Calculated properties

At the r2SCAN level, Mn₆Co₅Ge (space group #47) shows a bulk modulus of 159 GPa.
At the r2SCAN level, MgB2C2 (space group Cmce) shows a bulk modulus of 165 GPa.
According to r2SCAN, NdFeAl₄ (space group #51) (spin-unpolarized) has a bulk modulus of 96 GPa.
According to r2SCAN, Sc₄Ir₇Ge₆ (space group #229) has a bulk modulus of 193 GPa.